DFT results

1. HfZrVS6 (#146), two-dimensional (2D) nanosheet, 2 layers: LDA D(E) averaged from about 0.2 eV below to about 0.2 eV above EF 0.539 states/eV per atom, spin polarisation in the vicinity of the Fermi level 98.12 %, largest local spin magnetic moment μ_spin 0.957 μB
2. Sc3Zr (#194), (0001) face, 10.1 Å film: PBEsol D(E) averaged from about 0.2 eV below to about 0.2 eV above EF 2.075 states/eV per atom
3. orthorhombic YPdAl, (001) face, 3.8 Å film: r²SCAN+D3(BJ)-ATM D(E) averaged from about 0.2 eV below to about 0.2 eV above EF 0.779 states/eV per atom
4. TiMo3Ga2C2 (#156), (11-20) face, 4.5 Å film: r2SCAN D(E) averaged from about 0.2 eV below to about 0.2 eV above EF 0.580 states/eV per atom